formula & space group & system & theory & WF [eV] \\
\hline
orthorhombic ordered Ta0.5Nb0.5N(100) slab & Imm2 & 8.8 Å film & DFT-LDA & 4.5 \\
orthorhombic B3Sb2As(100) slab & Imm2 & 5.4 Å film & DFT-LDA & 5.4 \\
NbAlMo & P3m1 & (11-20) surface, 9.0 Å film & revPBE & 4.0 \\
indium(III) antimonide (InSb) & - & (110)-oriented film, about 9 Å thick, with N for the outermost Sb & GGA-PBEsol & 4.7 \\